Calculations on the gas-phase ion-pair formation e⁻ + RuI(CO)3 → RuI(CO)2⁻ + CO⁺ + e⁻ with PBE0-D3(BJ)//ωB97X-D3(BJ) (remark: not checked against measurements) yield a 0 K thermochemical threshold energy of 12.74 eV.

Calculations on the gas-phase ion-pair formation e⁻ + GaH3(NCMe) → GaH2(NCMe)⁺ + H⁻ + e⁻ (NCMe: acetonitrile) with r²SCAN-D4//ωB97X-D3(BJ) (remark: not checked against measurements) yield a 0 K thermochemical threshold energy of 8.13 eV.

Calculations on the gas-phase EI fragmentation pathway NH2F + e⁻ → NHF + H⁺ + 2e⁻ with B2GP-PLYP-D3(BJ)//ωB97X-D3(BJ) (remark: not checked against measurements) yield a 0 K thermochemical threshold energy of 17.30 eV.

Calculations on the gas-phase dissociative ionization e⁻ + SiCl2(OiPr) → SiCl2⁺ + OiPr + 2 e⁻ with ωB97M-V//ωB97X-D3(BJ) (remark: not checked against measurements) yield a 0 K thermochemical threshold energy of 12.57 eV.

With CCSD(T)//ωB97X-D3(BJ), we obtain for the gas-phase dissociative ionization e⁻ + SbO → Sb + O⁺ + 2 e⁻ (remark: not checked against measurements) a 0 K thermochemical threshold energy of 17.65 eV.

Calculations on the gas-phase ion-pair formation e⁻ + SnH2(iPr) → SnH(iPr)⁺ + H⁻ + e⁻ with CCSD(T)//ωB97X-D3(BJ) (remark: not checked against measurements) yield a 0 K thermochemical threshold energy of 9.00 eV.

Calculations on the gas-phase dissociative electron attachment e⁻ + NEtMe → NEt + CH3⁻ (parent molecule: ethylmethylaminyl radical) with CCSD(T)//ωB97X-D3(BJ) (remark: not checked against measurements) yield a 0 K thermochemical threshold energy of 3.04 eV.

Calculations on the gas-phase dissociative electron attachment e⁻ + RhCp(CO)(PMe3) → RhCp(PMe3)⁻ + CO with B2GP-PLYP-D3(BJ)//ωB97X-D3(BJ) (remark: not checked against measurements) yield a 0 K thermochemical threshold energy of 2.00 eV.

Calculations on the gas-phase electron-impact dissociative ionization e + PtF6 → PtF5⁺ + F + 2e with r²SCAN-D4//ωB97X-D3(BJ) (remark: not checked against measurements) yield a 0 K thermochemical threshold energy of 15.23 eV.

With PBE0-D3(BJ)//ωB97X-D3(BJ), we obtain for the gas-phase dissociative ionization e⁻ + InH3(PMe3) → InH2(PMe3)⁺ + H + 2 e⁻ (remark: not checked against measurements) a 0 K thermochemical threshold energy of 8.22 eV.

Calculations on the gas-phase dissociative electron attachment e⁻ + Ir(EtCp)(CO)2 → Ir(EtCp)(CO)⁻ + CO with r²SCAN-D4//ωB97X-D3(BJ) (remark: not checked against measurements) yield a 0 K thermochemical threshold energy of 1.51 eV.

With ωB97M-V//ωB97X-D3(BJ), we obtain for the gas-phase ion-pair dissociation e⁻ + SbHBr2 → SbHBr⁺ + Br⁻ + e⁻ (remark: not checked against measurements) a 0 K thermochemical threshold energy of 7.74 eV.

Calculations on the gas-phase dissociative electron attachment e⁻ + Ti(NH2)3(NMe2) → Ti(NH2)3⁻ + NMe2 with r²SCAN-D4//ωB97X-D3(BJ) (remark: not checked against measurements; a ground state's spin is unsure) yield a 0 K thermochemical threshold energy of 3.33 eV.

With B2GP-PLYP-D3(BJ)//ωB97X-D3(BJ), we obtain for the gas-phase ion-pair dissociation e⁻ + GeH2F2 → GeHF2⁺ + H⁻ + e⁻ (remark: not checked against measurements) a 0 K thermochemical threshold energy of 11.93 eV.

With r²SCAN-D4//ωB97X-D3(BJ), we obtain for the gas-phase dissociative ionization e⁻ + dmbd → CH3C(CH2)C(CH2)2⁺ + H + 2 e⁻ (parent molecule: 2,3-dimethyl-1,3-butadiene) a 0 K thermochemical threshold energy of 11.55 eV.

Calculations on the gas-phase ion-pair dissociation e⁻ + IrF5 → IrF4⁺ + F⁻ + e⁻ with B2GP-PLYP-D3(BJ)//ωB97X-D3(BJ) (remark: not checked against measurements; a ground state's spin is unsure) yield a 0 K thermochemical threshold energy of 10.47 eV.

Calculations on the gas-phase dissociative electron attachment e⁻ + SiF(OMe)2 → SiF(OMe)⁻ + OCH3 with ωB97M-V//ωB97X-D3(BJ) (remark: not checked against measurements) yield a 0 K thermochemical threshold energy of 2.70 eV.

With CCSD(T)//ωB97X-D3(BJ), we obtain for the gas-phase dissociative ionization e⁻ + SiMe2Cl2 → SiMe2Cl + Cl⁺ + 2 e⁻ (remark: not checked against measurements) a 0 K thermochemical threshold energy of 17.83 eV.

Calculations on the electron-attachment-induced cleavage of vapor-phase TiI3 into neutral TiI2 and the atomic iodine anion with r²SCAN-D4//ωB97X-D3(BJ) (remark: not checked against measurements) yield a 0 K thermochemical threshold energy of 0.11 eV.

Calculations on the gas-phase dissociative ionization e⁻ + c-C4F8O → C4F7O⁺ (SMILES F[C]1OC(F)(F)C(F)(F)C1(F)F) + F + 2 e⁻ (parent molecule: octafluorotetrahydrofuran) with r²SCAN-D4//ωB97X-D3(BJ) yield a 0 K thermochemical threshold energy of 13.32 eV.

Calculations on the gas-phase dissociative ionization e⁻ + Si(O)MeF → Si(O)Me + F⁺ + 2 e⁻ with r²SCAN-D4//ωB97X-D3(BJ) (remark: not checked against measurements) yield a 0 K thermochemical threshold energy of 23.81 eV.

With PBE0-D3(BJ)//ωB97X-D3(BJ), we obtain for the gas-phase dissociative ionization e⁻ + ZnMe(vinyl) → ZnMe⁺ + C2H3 + 2 e⁻ (remark: not checked against measurements) a 0 K thermochemical threshold energy of 10.65 eV.

Calculations on the gas-phase dissociative ionization e⁻ + RhCp(CO)(PH3) → RhCp(CO)⁺ + PH3 + 2 e⁻ with PBE0-D3(BJ)//ωB97X-D3(BJ) (remark: not checked against measurements) yield a 0 K thermochemical threshold energy of 8.84 eV.

Calculations on the gas-phase ion-pair formation e⁻ + Ru(CO)4(PMe3) → Ru(CO)3(PMe3)⁻ + CO⁺ + e⁻ with PBE0-D3(BJ)//ωB97X-D3(BJ) (remark: not checked against measurements) yield a 0 K thermochemical threshold energy of 14.36 eV.

With r²SCAN-D4//ωB97X-D3(BJ), we obtain for electron-attachment-induced CO loss from gas-phase RhCl(CO)3 giving RhCl(CO)2⁻ (remark: not checked against measurements) a 0 K thermochemical threshold energy of -0.95 eV.

With CCSD(T)//ωB97X-D3(BJ), we obtain for the gas-phase dissociative ionization e⁻ + MeNH2 → CH2NH2 + H⁺ + 2 e⁻ (parent molecule: methylamine) a 0 K thermochemical threshold energy of 17.54 eV.

With B2GP-PLYP-D3(BJ)//ωB97X-D3(BJ), we obtain for the gas-phase dissociative electron attachment e⁻ + SbPhCl2 → SbPhCl⁻ + Cl (remark: not checked against measurements) a 0 K thermochemical threshold energy of 1.69 eV.

Calculations on the gas-phase dissociative electron attachment e⁻ + HMe-amd → CH3NCCH3 + NHMe⁻ (parent molecule: N,N'-dimethylacetamidine) with ωB97M-V//ωB97X-D3(BJ) (remark: not checked against measurements) yield a 0 K thermochemical threshold energy of 3.52 eV.

With PBE0-D3(BJ)//ωB97X-D3(BJ), we obtain for the gas-phase dissociative ionization e⁻ + W(tBu)F5 → W(tBu)F4 + F⁺ + 2 e⁻ (remark: not checked against measurements) a 0 K thermochemical threshold energy of 21.59 eV.

With CCSD(T)//ωB97X-D3(BJ), we obtain for the production of SH⁻ plus As(SH) by dissociative attachment of a free electron to vapor-phase As(SH)2 (remark: not checked against measurements) a 0 K thermochemical threshold energy of 0.22 eV.

With ωB97M-V//ωB97X-D3(BJ), we obtain for the gas-phase dissociative ionization e⁻ + AsCl → As + Cl⁺ + 2 e⁻ (remark: not checked against measurements) a 0 K thermochemical threshold energy of 16.16 eV.

With CCSD(T)//ωB97X-D3(BJ), we obtain for the gas-phase DEA reaction CoI(CO) + e⁻ → Co(CO)⁻ + I (remark: not checked against measurements) a 0 K thermochemical threshold energy of 2.44 eV.